First-principles data

compound  case  method  remark  energy of mixing from Ga2SeS and Ga2TeS as such sheets [meV/atom]
Ga4S2SeTe  freestanding sheet  HSE06  doubtful: it includes the strain energy of another functional's geometry  8.438